1. Ba2MnO4 (I4/mmm, No. 139), Cs-for-Ba substitution, 1 in 10: PBEsol+DMFT (remark: not the ground state) largest long-lived d-shell local moment in the paramagnetic state 2.882 μ_B, largest instantaneous d-shell magnetic moment 3.117 μ_B
2. Mo2Pd3 (I4/mmm, No. 139): PBEsol+DMFT largest long-lived d-shell local moment in the paramagnetic state 0.194 μ_B, largest instantaneous d-shell magnetic moment 1.812 μ_B, quasiparticle mass renormalisation 1.148
3. hexagonal niobium diboride, Te-for-B substitution, 1 in 16: PBEsol+DMFT largest long-lived d-shell local moment in the paramagnetic state 0.057 μ_B, largest instantaneous d-shell magnetic moment 1.694 μ_B
4. TiTa2W4 (C2/m, No. 12), (001)-oriented surface, 7.1 Å film: PBEsol+DMFT largest long-lived d-shell local moment in the paramagnetic state 0.078 μ_B, largest instantaneous d-shell magnetic moment 1.571 μ_B, quasiparticle mass renormalisation 1.011
5. HfMnAu4 (P4/mmm): PBEsol+DMFT largest long-lived d-shell local moment in the paramagnetic state 3.837 μ_B, largest instantaneous d-shell magnetic moment 3.931 μ_B
6. Ni3Cu3S8 (R-3m, No. 166): PBEsol+DMFT largest long-lived d-shell local moment in the paramagnetic state 0.151 μ_B, largest instantaneous d-shell magnetic moment 1.137 μ_B
7. TaFe4In (F-43m, No. 216): PBEsol+DMFT largest long-lived d-shell local moment in the paramagnetic state 0.972 μ_B, largest instantaneous d-shell magnetic moment 1.993 μ_B
8. WMnFeAl (F-43m, No. 216), neutral Mn-on-W antisite, 32-atom cell: PBEsol+DMFT largest long-lived d-shell local moment in the paramagnetic state 2.726 μ_B, largest instantaneous d-shell magnetic moment 3.097 μ_B
9. VBr2 (vanadium dibromide) (P-3m1, No. 164), neutral He interstitial, 27-atom cell: PBEsol+DMFT (remark: not the ground state) largest long-lived d-shell local moment in the paramagnetic state 2.991 μ_B, largest instantaneous d-shell magnetic moment 3.076 μ_B
10. CuZnF5 (C2/c, No. 15), neutral Zn-site vacancy, 28-atom cell: PBEsol+DMFT (remark: not the ground state) largest long-lived d-shell local moment in the paramagnetic state 1.678 μ_B, largest instantaneous d-shell magnetic moment 1.772 μ_B
11. Cs2RbCrF6 (Fm-3m): PBEsol+DMFT largest long-lived d-shell local moment in the paramagnetic state 2.927 μ_B, largest instantaneous d-shell magnetic moment 3.010 μ_B
12. Ni3Fe2Co (P1, No. 1): PBEsol+DMFT largest long-lived d-shell local moment in the paramagnetic state 2.252 μ_B, largest instantaneous d-shell magnetic moment 2.599 μ_B
13. HfZrVN3 (Imm2, No. 44), (010)-oriented surface, 6.7 Å film: PBEsol+DMFT largest long-lived d-shell local moment in the paramagnetic state 2.379 μ_B, largest instantaneous d-shell magnetic moment 2.688 μ_B
14. MnCo3B2 (Fmm2, No. 42): PBEsol+DMFT largest long-lived d-shell local moment in the paramagnetic state 2.271 μ_B, largest instantaneous d-shell magnetic moment 2.811 μ_B
15. MgPt4Zn2Ge (P4/mmm, No. 123), Ni-for-Zn substitution (next to 4 Ge and 8 Pt), 25% Ni: PBEsol+DMFT largest long-lived d-shell local moment in the paramagnetic state 0.429 μ_B, largest instantaneous d-shell magnetic moment 1.012 μ_B
16. Ti2WP2 (P4/mbm): PBEsol+DMFT largest long-lived d-shell local moment in the paramagnetic state 0.110 μ_B, largest instantaneous d-shell magnetic moment 1.609 μ_B, quasiparticle mass renormalisation 1.093